Formula  Symmetry  Theory  Remark  Calculated energy band gap [eV]
NaBe2InF8  C2/m  HSE06  -  6.88
Na2Ca2ReO6  C2/m  HSE06  -  1.48
Dy2O2Te  I4/mmm  HSE06  4f levels left out  1.68
Li2NiMn2O6  Cmce  HSE06  -  3.22
Ba3SrBi2O9  P-3m1  HSE06  -  1.49
Tb2FeSi2  C2/m  HSE06  4f levels left out  0.00
Tl2TcBrCl6  P1  HSE06  -  1.08
Li2FeTiO4  Cc  HSE06  -  1.48
Na3NbS4  Fdd2  HSE06  -  3.19
CsFeZrSe3  P21/m  HSE06  -  0.96
Rb2LiRhBr6  P-3m1  r²SCAN+rVV10  -  1.66
Na3Li2ReO6  C2/m  HSE06  -  3.69
Ba2MgS3  Pnma  r²SCAN+rVV10  -  2.58
La2Ir2Si2C  C2/m  HSE06  -  0.00
C6H17Cl2N3O5Pt  P-1  HSE06  -  4.05
TiNF  Pmmn  r²SCAN+rVV10  -  0.93
C7H7N2O8Pr  P-1  HSE06  4f levels left out  4.42
Ca2Mn2O5  Ima2  HSE06  -  0.00
FrBa2Ni2F9  R3m  HSE06  -  6.29
C28H28CuN14  P-1  r²SCAN+rVV10  -  1.58
Mg6GeO8  Fm-3m  HSE06  -  6.18
CsKPdF6  P3m1  HSE06  -  4.57
Rb2Cu2PdBr6  C2/m  HSE06  -  1.66
TiOsSi  Ima2  r2SCAN  -  0.00